Computed values

Within r²SCAN, ScCu₄ intermetallic [I4/m] is found to have an ε′(633 nm) of -4.9 and a dielectric loss factor ε″ at 633 nm wavelength of 26.

Within r²SCAN, Ca₄Mg₃Cu intermetallic [P4/mmm] is found to have an ε′(633 nm) of -6.6 and a dielectric loss factor ε″ at 633 nm wavelength of 7.4.

Y₂Ru₂In intermetallic [P4/mbm] was studied in r²SCAN, where its ε′(633 nm) equals 1.4 and its dielectric loss factor ε″ at 633 nm wavelength equals 27.

Within r²SCAN, lanthanum scandium nickel germanide (La₂ScNi₃Ge₄) [P4̄m2] is found to have an ε′(633 nm) of 2.1 and a dielectric loss factor ε″ at 633 nm wavelength of 14.